Simulation summary

Compound	Space group	System	Theory	Remark	Result
Pca21-phase ZrO2 with calcium on 3.12% of its cation sites, 1.56% of its O sites vacant to compensate and a further 1.56% vacant without compensation	-	stress-free, one quasi-random Zr31CaO62 cell, uniform polarization reversal with oxygen crossing the cation planes, through Pbcm	r²SCAN+rVV10	-	volume per cation site (at the transition state) 33.05 Å³; theoretical band gap (at the transition state) 1.32 eV
amorphous ternary oxide containing gallium and zinc in a mole ratio of 5 to 1	-	Zn atom (neighbours O at 1.94, 1.95, 1.98 and 2.01 Å; nearest metal Ga at 3.15 Å; 2.33 Å from the defect) at interstitial H (charge 0; as H on metal; nearest metals Zn at 1.8 Å, Zn at 2.3 Å, Ga at 2.5 Å, Ga at 2.9 Å and Ga at 3.1 Å)	LAK on r²SCAN geometries	a learned potential made the glass; the isotropic part lacks core polarization; this form is never the stable one in HSE06	isotropic ⁶⁷Zn hyperfine coupling -10.0 MHz; principal ⁶⁷Zn hyperfine value (smallest in size) -7.9 MHz; principal ⁶⁷Zn hyperfine value (middle in size) -10.7 MHz; principal ⁶⁷Zn hyperfine value (largest in size) -11.6 MHz
electron-attachment-induced cleavage of vapor-phase SbCl2(NCO) into neutral SbCl(NCO) and the atomic chlorine anion	-	-	PBE0-D3(BJ)//ωB97X-D3(BJ)	not checked against measurements	thermochemical threshold energy at 0 K -0.14 eV
Sm-substituted m-phase HfO2 (P21/c) with a Sm cation fraction of 18.8% and a compensating O-vacancy fraction of 4.69%	-	stress-free, one quasi-random Hf26Sm6O61 cell	r2SCAN	not checked against measurements	shortest edge of the pseudocubic cell 5.215 Å; middle edge of the pseudocubic cell 5.226 Å; longest edge of the pseudocubic cell 5.356 Å
gaseous Bi(NH2)3	-	name: triamidobismuth	ωB97X-D3(BJ)	-	Hirshfeld charge on the Bi atom 0.54 e; Hirshfeld charge on each amido ligand -0.18 e
AlSb	F-43m	Te on Sb's site, charge +1, no free-carrier scattering, 1e20 defects/cm³	HSE06 (partly with r²SCAN force constants) + T-matrix and Boltzmann transport	the same calculation in r2SCAN missed its lab check on dopants that give free carriers; the defect's scattering is probably a little low	lattice thermal conductivity at 200 K 90.1 W/(m K); lattice thermal conductivity at 400 K 42.3 W/(m K); lattice thermal conductivity at 600 K 26.0 W/(m K)
alpha-cristobalite SiO2(101) with 4.9 surface OCH3 sites/nm²	-	(dimethylamino)trimethylsilane adsorbed, 1.63 nm² cell	transition-state theory on optB88-vdW//r²SCAN+rVV10	not checked against measurements; a lower, reacted state exists	log10 of the rate constant of molecular desorption in s⁻¹ (150 °C) 11.3; log10 of the rate constant of molecular desorption in s⁻¹ (250 °C) 12.5
gaseous PbF3	-	-	ωB97M-V//PBE0-D3(BJ)	-	ground-state spin multiplicity 2
the reaction CH2CH* → CH2C* + H* on Si-terminated MnP-type RhSi(011) (axes b < a < c)	-	-	RPBE//rev-vdW-DF2	-	activation barrier from the adsorbed reactant 1.45 eV
gas-phase reaction CH3C(NH)NH2 → CH3CN + NH3	-	-	ωB97M(2)//PBE0-D3(BJ)	the same calculation in ωB97M-V missed its lab check on main-group barriers	activation enthalpy at 298 K (one step) 262.9 kJ/mol
isolated neutral B–Mn atom pair	-	lowest electronic state found, classical scattering by the repulsive part of the potential, B striking Mn at rest, by laboratory energy	scalar-relativistic r²SCAN	not checked against measurements	nuclear stopping cross section (at 120 eV) 57.8 eV Å²; nuclear stopping cross section (at 359 eV) 97.9 eV Å²; nuclear stopping cross section (at 1197 eV) 141 eV Å²; nuclear stopping cross section (at 3590 eV) 169 eV Å²
tetragonal (P42/nmc) phase of ZrO2 doped with Cd on 3.12% of cation sites, with 1.56% of the O sites vacant for charge compensation	-	stress-free, one quasi-random Zr31CdO63 cell	r²SCAN+rVV10	not checked against measurements	mean optical permittivity 5.07
tetragonal rutile SnO2	-	Fe(Sn) defect, charge +1, spin 3/2, about D2h symmetry, nucleus: Sn with 6 O at 2.05 to 2.15 Å, 3.72 Å from the atom with the most spin, mean of 4 alike	PBEsol on HSE06 geometries	the ground state is unsure	net spin on the atom (in its Voronoi cell) 0.001 electrons
sinoite (Si2N2O)	-	(H(i)–V(N)) defect complex, charge +1, spin 1/2, about C1 symmetry, nucleus: O with 2 Si at 1.60 to 1.66 Å, 1.6 Å from the atom with the most spin	HSE06	this charge is never the stable one	isotropic ¹⁷O hyperfine coupling a -53.4 MHz; axial ¹⁷O hyperfine coupling b (A∥ = a + 2b) -4.68 MHz; quadrupole coupling eQVzz/h of ¹⁷O -5.53 MHz; field-gradient asymmetry η 0.24; net spin on the atom (in its Voronoi cell) 0.035 electrons; net s spin on the atom (in its PAW sphere) 0.006 electrons
hydroxylated tetragonal SrTiO3(001), SrO-ended, with 3.3 OH that bridge two Sr and 3.3 lattice OH per nm²	-	band of the O-H stretch of OH bonded to two Sr (4 modes per cell), 1.2 nm² cell	r²SCAN+rVV10	the real surface's full reconstruction is left out	mean length of the stretching bonds 0.959 Å; Cartesian force constant between the bond's two atoms (along the bond) 51.3 eV/Å²
Ge-Ge bond cleavage in GeH(GeH3)(OH)-GeH3 (a cluster model of germanium) by HF2⁻ in aqueous solution	-	3 further explicit waters, etchant at 1 mol/L, direct path with no adduct	LC-ωPBE-D3(BJ)/SMD//B3LYP-D4	this method missed its lab check; the change with temperature is unreliable; ωB97M-V's barriers for Ge and SiGe are far above those from measured etch rates	log10 of the Eyring rate per bond in s⁻¹ (80 °C, 1 mol/L of etchant) -9.0
zinc-blende InP	F-43m	B on In's site next to a vacancy of In, in the lowest form on its migration path	r2SCAN	this method missed its lab check	relaxation volume (charge -3, Fermi level at the valence band top) -53.9 Å³; relaxation volume (charge -3, Fermi level at the conduction band bottom) -95.0 Å³
the reaction 3/2 [RhCl3]2(g) + 17/6 Si3H8(g) → Rh3Si4(s) + 9/2 SiCl2(g) + 34/3 H2(g)	-	-	rev-vdW-DF2	this method missed its lab check, putting depositions too far uphill	electronic reaction energy -12.09 eV; reaction free energy with each gas at 1 bar (200 °C) -18.73 eV; reaction free energy with each gas at 1 bar (300 °C) -19.96 eV; reaction free energy with each gas at 1 bar (400 °C) -21.19 eV
an antiparallel bilayer of SnS2 on HfS2 sliding from AbC AcB to AbC BaC stacking	-	sites lettered from the bottom, anions in capitals, strained to a common lattice	rev-vdW-DF2	not checked against measurements	lattice constant 3.645 Å; change in the electrostatic potential step (vacuum above minus below) -67.0 mV; switchable 2D polarization (half the magnitude of the change in the vertical dipole per area) 0.297 pC/m
extra H2O (molecular or dissociated to form two hydroxyls) in amorphous InGaZnO4	-	at a site beside a void where it rests at charge 0 as two hydroxyls, with O bonded to In at 2.15 Å, In at 2.25 Å, Ga at 2.27 Å, and O bonded to Zn at 2.05 Å, Zn at 2.12 Å, In at 2.38 Å, Fermi level at the conduction band minimum, against water vapour	r2SCAN	a learned potential made the glass; not checked against measurements, and a related check on crystals missed; without dispersion; one site in one model	formation energy (charge 0) -0.60 eV
anatase TiO2 co-doped with 1 Lu substituting for Ti and 1 interstitial H per 8 formula units	-	lowest arrangement found, stress-free, space group Cm	r²SCAN+rVV10	not checked against measurements	mean bond length of Ti 1.941 Å; effective coordination number of Ti 5.7; mean bond length of Lu 2.152 Å; effective coordination number of Lu 5.8; mean bond length of H 0.973 Å; effective coordination number of H 1
clean adatom-covered Si(111)-(2×2) surface	-	reaction Ge2H6(g) → GeH3* + GeH3* (dissociative adsorption; GeH3 goes to the Si rest atom and GeH3 to the Si adatom) at an adatom and the nearest rest atom (bare Si and bare Si), 1.54 nm² cell	transition-state theory on HSE06-D3(BJ)//r²SCAN+rVV10	r2SCAN+rVV10 missed its lab check on barriers	log10 of the rate constant of crossing the barrier in s⁻¹ (from the adsorbed state, 800 °C) 9.5; log10 of the rate constant of crossing the barrier in s⁻¹ (from the adsorbed state, 1000 °C) 9.9
amorphous mixed oxide of indium, gallium and zinc in the atomic proportions 2:1:3	-	In atom (bonded to 5 O; 2.71 Å from the defect) at interstitial H (charge +1; as a hydroxyl; nearest metals Zn at 2.4 Å, Zn at 2.4 Å, In at 2.7 Å, In at 2.8 Å and In at 2.8 Å)	r2SCAN	not checked against measurements; a learned potential made the glass; without the cell's charged background, about 0.2 eV higher per unit of positive charge; with the core hole its sign may differ	initial-state In 1s binding-energy shift (relative to its element's mean in the defect-free film) 0.20 eV; initial-state In 1s binding-energy shift (relative to the same atom without the defect) 0.42 eV
amorphous ternary oxide containing indium and gallium in a mole ratio of 1 to 5	-	Ga atom (neighbours O at 1.85, 1.89 and 1.90 Å; H at 1.66 Å; nearest metal Ga at 2.75 Å; 1.66 Å from the defect) at an O vacancy holding one H (charge 0; as H on metal; the missing O was bonded to 3 Ga; nearest metals Ga at 1.8 Å, Ga at 1.9 Å, Ga at 2.2 Å, Ga at 3.3 Å and In at 3.9 Å)	LAK on r²SCAN geometries	a learned potential made the glass; the structure isn't a minimum in HSE06; this form is never the stable one in HSE06	net s spin on the atom (in its PAW sphere) 0.010 electrons; net p spin on the atom (in its PAW sphere) 0.016 electrons; net d spin on the atom (in its PAW sphere) 0.009 electrons